| Formula | Symmetry | Method | Refractive index at 589 nm (along b) | Refractive index at 589 nm (at 24° from c) | Refractive index at 589 nm (at 58° from a) |
|---|---|---|---|---|---|
| Ca3WO6 | C2/m | r2SCAN shifted to the HSE06 gap | 2.05 | 2.06 | 2.09 |